Simulation summary

wurtzite aluminium nitride, V(N) defect, charge -2, spin 1/2, about Cs symmetry, nucleus: N with 4 Al at 1.86 to 1.95 Å, 3.51 Å from the atom with the most spin, mean of 2 alike; DFT-HSE06; smallest-magnitude principal value of the ¹⁴N hyperfine tensor 24.6 MHz; nitrogen-14 hyperfine interaction tensor eigenvalue with the middle absolute value 24.7 MHz; ¹⁴N hyperfine A-tensor eigenvalue with the largest absolute value 31.7 MHz; core-polarization correction to the ¹⁴N Fermi-contact hyperfine coupling -1.84 MHz
sinoite (disilicon dinitride oxide), Zn(Si) defect, charge -1, spin 1/2, about C1 symmetry, nucleus: N with 3 Si at 1.72 to 1.73 Å, 2.72 Å from the atom with the most spin; DFT-HSE06; smallest-magnitude principal value of the ¹⁴N hyperfine tensor -0.21 MHz; nitrogen-14 hyperfine interaction tensor eigenvalue with the middle absolute value -0.37 MHz; ¹⁴N hyperfine A-tensor eigenvalue with the largest absolute value 8.01 MHz; core-polarization correction to the ¹⁴N Fermi-contact hyperfine coupling -2.64 MHz
β-trisilicon tetranitride, Ti(Si) defect, charge -1, spin 1/2, about Cs symmetry, nucleus: N with 2 Si at 1.67 to 1.68 Å and 1 Ti at 1.93 Å, 1.93 Å from the atom with the most spin, mean of 2 alike; DFT-HSE06; smallest-magnitude principal value of the ¹⁴N hyperfine tensor -2.81 MHz; nitrogen-14 hyperfine interaction tensor eigenvalue with the middle absolute value -4.08 MHz; ¹⁴N hyperfine A-tensor eigenvalue with the largest absolute value -5.44 MHz; core-polarization correction to the ¹⁴N Fermi-contact hyperfine coupling 0.42 MHz
wurtzite gallium mononitride (P63mc), Mn(Ga) defect, charge 0, spin 2, about C3v symmetry, nucleus: N with 4 Ga at 1.94 to 1.95 Å, 4.92 Å from the atom with the most spin, mean of 6 alike; DFT-HSE06; smallest-magnitude principal value of the ¹⁴N hyperfine tensor 0.46 MHz; nitrogen-14 hyperfine interaction tensor eigenvalue with the middle absolute value 0.46 MHz; ¹⁴N hyperfine A-tensor eigenvalue with the largest absolute value 0.78 MHz; core-polarization correction to the ¹⁴N Fermi-contact hyperfine coupling -0.06 MHz
BN (F-43m), interstitial N, charge +1, spin 1, about D2d symmetry, nucleus: N with 4 B at 1.52 to 1.58 Å, 2.25 Å from the atom with the most spin, mean of 8 alike; DFT-HSE06; smallest-magnitude principal value of the ¹⁴N hyperfine tensor 3.10 MHz; nitrogen-14 hyperfine interaction tensor eigenvalue with the middle absolute value 3.13 MHz; ¹⁴N hyperfine A-tensor eigenvalue with the largest absolute value 7.17 MHz; core-polarization correction to the ¹⁴N Fermi-contact hyperfine coupling -1.04 MHz
4H-SiC (P63mc), N on C's site next to interstitial N, 4H polytype, charge +1, spin 1/2, on the quasi-cubic site of C, about Cs symmetry, nucleus: N with 4 Si at 1.85 to 1.92 Å, part of the defect, 3.78 Å from the atom with the most spin; DFT-HSE06; smallest-magnitude principal value of the ¹⁴N hyperfine tensor 6.46 MHz; nitrogen-14 hyperfine interaction tensor eigenvalue with the middle absolute value 6.48 MHz; ¹⁴N hyperfine A-tensor eigenvalue with the largest absolute value 8.37 MHz; core-polarization correction to the ¹⁴N Fermi-contact hyperfine coupling -0.42 MHz